{"compound": "W substituting for Cu at the Σ5 (310)[001] symmetric tilt grain boundary in fcc Cu", "system": "one W atom per 0.20 nm² of boundary, pulled along its normal at 0 K with the lateral lattice held, 40-site bicrystal 3.6 Å across at its narrowest with boundaries 12 Å apart, strain counted from the clean bicrystal's length, tension positive", "method": "r²SCAN", "σn at ε = 18% [GPa]": 21.3, "σn at ε = 19.5% [GPa]": 21.9}